DFT results

Formula; Symmetry; System; Functional; Remark; Result
magnesium oxide; -; Sc–H complex (Sc(Mg)–Hᵢ), ground-state structure at each charge state q; HSE06; "the pair may not be bound; not checked against measurements"; "lowest principal value of the elastic dipole tensor for q = +2, E_F = E_VBM (positive = expansive) 7.7 eV; middle of the three eigenvalues of the elastic dipole P, charge state q = +2, Fermi level pinned at the VBM, P > 0 for expansion 13.1 eV; P_1 in the +2 charge state for E_F = E_v (elastic dipole principal values ordered P_1 ≥ P_2 ≥ P_3, positive for dilatation of the crystal) 13.1 eV"
gallium arsenide; -; Mg–Sn complex (Mg(Ga)–Sn(Ga)), ground-state structure at each charge state q; DD-r²SCAN; -; "minimum principal component of the elastic dipole tensor for q = 0 (positive = expansive) 8.2 eV; median of the three elastic dipole tensor eigenvalues for the defect with charge 0 (positive when the crystal tends to expand) 8.6 eV; maximum eigenvalue of the elastic dipole tensor P_ij for q = 0 (positive = expansive) 8.7 eV"
zinc-blende ZnS; #216; vanadium dopant on a Zn site, ground-state structure at each charge state q; HSE06; not checked against measurements; "minimum principal component of the elastic dipole tensor for q = 0 (positive = expansive) 1.4 eV; median of the three elastic dipole tensor eigenvalues for the defect with charge 0 (positive when the crystal tends to expand) 1.4 eV; maximum eigenvalue of the elastic dipole tensor P_ij for q = 0 (positive = expansive) 4.1 eV"
BN; F-43m; C on B's site next to C on N's site, in its lowest form at each charge; DD-r²SCAN; not checked against measurements; "minimum principal component of the elastic dipole tensor for q = 0 (positive = expansive) 0.3 eV; median of the three elastic dipole tensor eigenvalues for the defect with charge 0 (positive when the crystal tends to expand) 0.6 eV; maximum eigenvalue of the elastic dipole tensor P_ij for q = 0 (positive = expansive) 0.6 eV"
monoclinic hafnia; -; Ta–Y complex (Ta(Hf)–Y(Hf)), ground-state structure at each charge state q; HSE06; "the supercell may bias an open shell's anisotropy; not checked against measurements"; "lowest principal value of the elastic dipole tensor for q = -1, E_F = E_VBM (positive = expansive) 4.0 eV; middle of the three eigenvalues of the elastic dipole P, charge state q = -1, Fermi level pinned at the VBM, P > 0 for expansion 5.7 eV; P_1 in the -1 charge state for E_F = E_v (elastic dipole principal values ordered P_1 ≥ P_2 ≥ P_3, positive for dilatation of the crystal) 9.8 eV"
theta-aluminum oxide; -; Sn interstitial defect, in the lowest-energy configuration along its migration path; PBEsol; "a rival form or path lies close; not checked against measurements"; "minimum principal component of the elastic dipole tensor for q = 0 (positive = expansive) 16.7 eV; median of the three elastic dipole tensor eigenvalues for the defect with charge 0 (positive when the crystal tends to expand) 31.3 eV; maximum eigenvalue of the elastic dipole tensor P_ij for q = 0 (positive = expansive) 51.6 eV"
m-zirconium dioxide; -; Nb–vacancy complex (Nb(Zr)–v(O)), ground-state structure at each charge state q; DD-r²SCAN; not checked against measurements; "lowest principal value of the elastic dipole tensor for q = +1, E_F = E_VBM (positive = expansive) -9.6 eV; middle of the three eigenvalues of the elastic dipole P, charge state q = +1, Fermi level pinned at the VBM, P > 0 for expansion -8.2 eV; P_1 in the +1 charge state for E_F = E_v (elastic dipole principal values ordered P_1 ≥ P_2 ≥ P_3, positive for dilatation of the crystal) -4.0 eV"
aluminum nitride; -; Hf–S complex (Hf(Al)–S(N)), ground-state structure at each charge state q; HSE06; "the pair may not be bound; not checked against measurements"; "lowest principal value of the elastic dipole tensor for q = +2, E_F = E_VBM (positive = expansive) 25.1 eV; middle of the three eigenvalues of the elastic dipole P, charge state q = +2, Fermi level pinned at the VBM, P > 0 for expansion 25.1 eV; P_1 in the +2 charge state for E_F = E_v (elastic dipole principal values ordered P_1 ≥ P_2 ≥ P_3, positive for dilatation of the crystal) 30.1 eV"
cubic BAs; F-43m; Be on B's site next to Si on B's site, in its lowest form at each charge; HSE06; not checked against measurements; "minimum principal component of the elastic dipole tensor for q = 0 (positive = expansive) 16.2 eV; median of the three elastic dipole tensor eigenvalues for the defect with charge 0 (positive when the crystal tends to expand) 17.6 eV; maximum eigenvalue of the elastic dipole tensor P_ij for q = 0 (positive = expansive) 17.8 eV"
gallium nitride; -; As–P complex (As(N)–P(N)), ground-state structure at each charge state q; HSE06; not checked against measurements; "minimum principal component of the elastic dipole tensor for q = 0 (positive = expansive) 37.9 eV; median of the three elastic dipole tensor eigenvalues for the defect with charge 0 (positive when the crystal tends to expand) 39.1 eV; maximum eigenvalue of the elastic dipole tensor P_ij for q = 0 (positive = expansive) 41.3 eV"
B1 tantalum carbide; -; N–vacancy complex (N(C)–v(C)), in the lowest-energy configuration along its migration path; r2SCAN; "a rival form or path lies close; not checked against measurements"; "algebraically smallest eigenvalue of P_ij, the elastic dipole tensor (positive if the crystal expands) -5.8 eV; middle principal value of the elastic dipole tensor P_ij (positive = expands the crystal) -5.3 eV; largest principal value of the elastic dipole tensor (positive for lattice expansion) -5.0 eV"
rhombohedral LAO; -; As interstitial defect, in the lowest-energy configuration along its migration path; PBEsol; "rough, as the host's stress is far from linear; not checked against measurements"; "lowest principal value of the elastic dipole tensor for q = +3, E_F = E_VBM (positive = expansive) 22.9 eV; middle of the three eigenvalues of the elastic dipole P, charge state q = +3, Fermi level pinned at the VBM, P > 0 for expansion 25.4 eV; P_1 in the +3 charge state for E_F = E_v (elastic dipole principal values ordered P_1 ≥ P_2 ≥ P_3, positive for dilatation of the crystal) 46.7 eV"
HfSiO4; I41/amd; N on O's site next to Si on Hf's site, in its lowest form at each charge; HSE06; "the supercell may bias an open shell's anisotropy; not checked against measurements"; "minimum principal component of the elastic dipole tensor for q = 0 (positive = expansive) -21.4 eV; median of the three elastic dipole tensor eigenvalues for the defect with charge 0 (positive when the crystal tends to expand) -17.3 eV; maximum eigenvalue of the elastic dipole tensor P_ij for q = 0 (positive = expansive) 2.8 eV"
ZrSiO4; I41/amd; La on Zr's site next to N on O's site, in its lowest form at each charge; HSE06; "the pair may not be bound; the supercell may bias an open shell's anisotropy; not checked against measurements"; "lowest principal value of the elastic dipole tensor for q = -1, E_F = E_VBM (positive = expansive) 25.6 eV; middle of the three eigenvalues of the elastic dipole P, charge state q = -1, Fermi level pinned at the VBM, P > 0 for expansion 28.0 eV; P_1 in the -1 charge state for E_F = E_v (elastic dipole principal values ordered P_1 ≥ P_2 ≥ P_3, positive for dilatation of the crystal) 30.4 eV"
rutile tin dioxide; -; Ni dopant on a Sn site, ground-state structure at each charge state q; HSE06; not checked against measurements; "minimum principal component of the elastic dipole tensor for q = 0 (positive = expansive) -16.8 eV; median of the three elastic dipole tensor eigenvalues for the defect with charge 0 (positive when the crystal tends to expand) -14.2 eV; maximum eigenvalue of the elastic dipole tensor P_ij for q = 0 (positive = expansive) -11.6 eV"
α-quartz silica; -; Al–H complex (Al(Si)–Hᵢ), ground-state structure at each charge state q; HSEsol; not checked against measurements; "minimum principal component of the elastic dipole tensor for q = 0 (positive = expansive) 0.6 eV; median of the three elastic dipole tensor eigenvalues for the defect with charge 0 (positive when the crystal tends to expand) 1.9 eV; maximum eigenvalue of the elastic dipole tensor P_ij for q = 0 (positive = expansive) 4.1 eV"